First-principles data

We ran r²SCAN on O substituting for N near the Si3N4/GaN interfaces on both polar faces (3.9 Å into the GaN from interface 1, the Ga face, (0001), of GaN against Si3N4) (remark: one site in one model; shallow levels aren't counted) and found that its stable charge across the gap of GaN is 1 e.

When O_N near the Al2O3/GaN(0001) interface (1.1 Å into the GaN from interface 2, the N face, (000-1), of GaN against Al2O3, at a site bonded to 1 Al + 3 Ga) is calculated with TASK (remark: one site in one model; shallow levels aren't counted), the stable charge across the gap of GaN is 1 e.